{"compound": "Sr3SbAs", "space_group": "P2_1/c", "method": "r²SCAN+rVV10 shifted to the HSE06 gap", "calculated excess of the optical onset over the energy gap [eV]": 0.26, "absorption threshold for vertical transitions at α = 10 μm⁻¹ [eV]": 1.98, "direct absorption coefficient at 589 nm [per μm]": 18, "theoretical maximum power conversion efficiency of a 0.5 μm thick solar cell from direct absorption [%]": 27.0}
{"compound": "Cs2Rb2PtO4", "space_group": "C2/m", "method": "r²SCAN shifted to the HSE06 gap", "calculated excess of the optical onset over the energy gap [eV]": 0.02, "absorption threshold for vertical transitions at α = 10 μm⁻¹ [eV]": 1.77, "direct absorption coefficient at 589 nm [per μm]": 1.3, "theoretical maximum power conversion efficiency of a 0.5 μm thick solar cell from direct absorption [%]": 26.7}
{"compound": "FeW3P6O24", "space_group": "P1", "method": "r²SCAN+U shifted to the HSE06 gap", "calculated excess of the optical onset over the energy gap [eV]": 0.13, "absorption threshold for vertical transitions at α = 10 μm⁻¹ [eV]": 3.70, "direct absorption coefficient at 589 nm [per μm]": 4.4, "theoretical maximum power conversion efficiency of a 0.5 μm thick solar cell from direct absorption [%]": 23.9}
{"compound": "DyHoTm2N4", "space_group": "P2/m", "method": "r²SCAN shifted to the HSE06 gap", "remark": "4f levels left out", "calculated excess of the optical onset over the energy gap [eV]": 0.38, "absorption threshold for vertical transitions at α = 10 μm⁻¹ [eV]": 1.46, "direct absorption coefficient at 589 nm [per μm]": 20, "theoretical maximum power conversion efficiency of a 0.5 μm thick solar cell from direct absorption [%]": 20.8}
{"compound": "CuInS2 (copper indium sulfide)", "space_group": "R3m", "method": "r²SCAN shifted to the HSE06 gap", "calculated excess of the optical onset over the energy gap [eV]": 0.12, "absorption threshold for vertical transitions at α = 10 μm⁻¹ [eV]": 2.32, "direct absorption coefficient at 589 nm [per μm]": 7.2, "theoretical maximum power conversion efficiency of a 0.5 μm thick solar cell from direct absorption [%]": 28.7}
{"compound": "BeCaSbH", "space_group": "P3m1", "method": "r²SCAN shifted to the HSE06 gap", "calculated excess of the optical onset over the energy gap [eV]": 0.64, "absorption threshold for vertical transitions at α = 10 μm⁻¹ [eV]": 2.96, "direct absorption coefficient at 589 nm [per μm]": 0.00, "theoretical maximum power conversion efficiency of a 0.5 μm thick solar cell from direct absorption [%]": 8.5}
{"compound": "CdCe2N2Te2", "space_group": "P4_2/nmc", "method": "r²SCAN shifted to the HSE06 gap", "calculated excess of the optical onset over the energy gap [eV]": 0.03, "absorption threshold for vertical transitions at α = 10 μm⁻¹ [eV]": 1.64, "direct absorption coefficient at 589 nm [per μm]": 17, "theoretical maximum power conversion efficiency of a 0.5 μm thick solar cell from direct absorption [%]": 32.3}
{"compound": "Cs2NaAlBi2", "space_group": "Ibam", "method": "r²SCAN+rVV10 shifted to the HSE06 gap", "calculated excess of the optical onset over the energy gap [eV]": 0.15, "absorption threshold for vertical transitions at α = 10 μm⁻¹ [eV]": 1.91, "direct absorption coefficient at 589 nm [per μm]": 15, "theoretical maximum power conversion efficiency of a 0.5 μm thick solar cell from direct absorption [%]": 28.1}
{"compound": "RhAuS2", "space_group": "R-3m", "method": "r²SCAN shifted to the HSE06 gap", "calculated excess of the optical onset over the energy gap [eV]": 0.73, "absorption threshold for vertical transitions at α = 10 μm⁻¹ [eV]": 2.42, "direct absorption coefficient at 589 nm [per μm]": 0.00, "theoretical maximum power conversion efficiency of a 0.5 μm thick solar cell from direct absorption [%]": 9.8}
{"compound": "FrLiZnTe2", "space_group": "I-4m2", "method": "r²SCAN shifted to the HSE06 gap+SOC", "calculated excess of the optical onset over the energy gap [eV]": 0.11, "absorption threshold for vertical transitions at α = 10 μm⁻¹ [eV]": 3.02, "direct absorption coefficient at 589 nm [per μm]": 0.94, "theoretical maximum power conversion efficiency of a 0.5 μm thick solar cell from direct absorption [%]": 19.1}
{"compound": "VFr2I5", "space_group": "Fmm2", "method": "r²SCAN+U+rVV10 shifted to the HSE06 gap", "calculated excess of the optical onset over the energy gap [eV]": 0.31, "absorption threshold for vertical transitions at α = 10 μm⁻¹ [eV]": 2.84, "direct absorption coefficient at 589 nm [per μm]": 0.080, "theoretical maximum power conversion efficiency of a 0.5 μm thick solar cell from direct absorption [%]": 14.9}
{"compound": "RuAgRbBr6", "space_group": "C2", "method": "r²SCAN+rVV10 shifted to the HSE06 gap", "calculated excess of the optical onset over the energy gap [eV]": 0.05, "absorption threshold for vertical transitions at α = 10 μm⁻¹ [eV]": 1.51, "direct absorption coefficient at 589 nm [per μm]": 2.0, "theoretical maximum power conversion efficiency of a 0.5 μm thick solar cell from direct absorption [%]": 30.2}
{"compound": "MoAgTeO6", "space_group": "P-31c", "method": "r²SCAN shifted to the HSE06 gap", "calculated excess of the optical onset over the energy gap [eV]": 0.04, "absorption threshold for vertical transitions at α = 10 μm⁻¹ [eV]": 1.76, "theoretical maximum power conversion efficiency of a 0.5 μm thick solar cell from direct absorption [%]": 28.0}
{"compound": "C7H6CuIN4", "space_group": "P-1", "method": "r²SCAN+rVV10 shifted to the HSE06 gap", "calculated excess of the optical onset over the energy gap [eV]": 0.05, "absorption threshold for vertical transitions at α = 10 μm⁻¹ [eV]": 3.04, "direct absorption coefficient at 589 nm [per μm]": 0.00, "theoretical maximum power conversion efficiency of a 0.5 μm thick solar cell from direct absorption [%]": 11.6}
{"compound": "LiCoCO7P", "space_group": "P2_1", "method": "r²SCAN+U shifted to the HSE06 gap", "calculated excess of the optical onset over the energy gap [eV]": 0.13, "absorption threshold for vertical transitions at α = 10 μm⁻¹ [eV]": 2.92, "direct absorption coefficient at 589 nm [per μm]": 0.00, "theoretical maximum power conversion efficiency of a 0.5 μm thick solar cell from direct absorption [%]": 7.8}
{"compound": "Mn5OF11", "space_group": "P1", "method": "r²SCAN+U shifted to the HSE06 gap", "calculated excess of the optical onset over the energy gap [eV]": 0.15, "absorption threshold for vertical transitions at α = 10 μm⁻¹ [eV]": 1.77, "direct absorption coefficient at 589 nm [per μm]": 26, "theoretical maximum power conversion efficiency of a 0.5 μm thick solar cell from direct absorption [%]": 26.7}